| Compound | Symmetry | Method | Static dielectric constant ε_0 |
|---|---|---|---|
| SrZrN2 | R-3m | r2SCAN meta-GGA | 178 |
| rhombohedral LiScSe2 | R-3m | r²SCAN+rVV10 | 19 |